DFT results

We ran optB88-vdW//rev-vdW-DF2 on the reaction CHCHC* → CHC* + CH* on Ru(0001) (remark: not checked against measurements) and found that its energy of reaction with all species adsorbed separately is -0.24 eV.